Simulation summary

crystal  symmetry  functional  vacuum work function [eV]
Y6Ir5(1 0 0) slab  Immm, No. 71  r²SCAN+rVV10  3.48
Sr2Cd6In(10-10) slab  P-3m1, No. 164  r2SCAN meta-GGA  2.87